Calculated properties

perovskite BaTiO$_3$ with 2 Ba replaced by Y and 2 Ti by Al in a supercell of 8 formula units, stress-free SQS, one configuration, sp. gr. Cm, pseudocubic c ≥ b ≥ a / DFT (LDA) (remark: the same calculation in PBEsol on the r2SCAN+rVV10 structure missed its lab check) / optical dielectric constant along the a axis: 5.83 / bb component of the electronic dielectric tensor: 5.83 / high-frequency dielectric constant along c: 5.61
KNbO$_3$ crystallized in a perovskite lattice, (111) film, -2% epitaxial strain, R3m structure, pseudocubic cell with a ≤ b ≤ c / PBEsol on r2SCAN+rVV10 geometries (remark: this method missed its lab check) / optical dielectric constant along the a axis: 5.67 / bb component of the electronic dielectric tensor: 5.67 / high-frequency dielectric constant along c: 5.67
BaTiO$_3$ crystallized in a perovskite lattice, (001) layer strained to match the LaNiO$_3$ lattice in plane, P4mm symmetry, referred to pseudocubic axes a ≤ b / DFT (LDA) (remark: the same calculation in PBEsol on the r2SCAN+rVV10 structure missed its lab check) / optical dielectric constant along the a axis: 6.06 / bb component of the electronic dielectric tensor: 6.06 / high-frequency dielectric constant along c: 5.07
perovskite SrTiO$_3$ with 1 Sr replaced by Ca and 1 Ti by Zr in a supercell of 8 formula units, one SQS supercell relaxed to zero stress, P1 symmetry, pseudocubic a ≤ b ≤ c / DFT-PBEsol (remark: the same calculation in PBEsol on the r2SCAN+rVV10 structure missed its lab check) / optical dielectric constant along the a axis: 5.77 / bb component of the electronic dielectric tensor: 5.83 / high-frequency dielectric constant along c: 5.72